Calculated properties

Compound, Space group, System, Method, Fe-57 chemical isomer shift [mm/s]
MgFe2O4, R3m, element: Fe, "r²SCAN, calibrated", 0.43